PET-OMat-S (machine-learned potential) predicts that ordered Ga0.375Al0.625As0.5Sb0.5 (P3m1, #156) has a heat of formation of -0.2 eV/atom.